Calculated properties

r2SCAN run on polar orthorhombic (Pca21) HfO2 with Nd on 6.25% of the cation sites and compensating vacancies on 1.56% of the O sites, (111) film at -2% biaxial strain, one quasi-random Hf30Nd2O63 cell, lowest unconstrained path found for polarization reversal in 32 formula units (remark: not checked against measurements) finished: ferroelectric switching energy barrier = 33.1 meV per formula unit
PBEsol run on polar orthorhombic (Pca21) HfO2 with Y on 12.5% of the cation sites and compensating vacancies on 3.12% of the O sites, (111) film at 0% biaxial strain, one quasi-random Hf28Y4O62 cell, uniform polarization reversal with oxygen crossing the cation planes, through Pbcm (remark: not checked against measurements) finished: ferroelectric switching energy barrier = 179.1 meV per formula unit, total energy change on polarization reversal with the dopant configuration frozen = 19.9 meV per formula unit, Psp (half the switching charge along c) = 70.0 μC cm⁻²
PBEsol run on polar Pca2₁ Hf0.5Zr0.5O2 with cation-site Sc and anion-site F fractions of 3.12% and 1.56% respectively, zero stress, single Zr16Hf15ScO63F SQS, lowest-energy unconstrained switching path found, 32 f.u. reversed (remark: not checked against measurements) finished: ferroelectric switching energy barrier = 54.6 meV per formula unit
HSE06 on r2SCAN+rVV10 geometries run on Al- and W-codoped o-ZrO2 (Pca2₁), Al at 6.25% and W at 3.12% of the cation sublattice, zero pressure, single Zr29Al2WO64 SQS realization, uniform (no nucleation or domain walls) switching through the tetragonal phase (remark: not checked against measurements; the tetragonal structure is distorted) finished: ferroelectric switching energy barrier = 24.7 meV per formula unit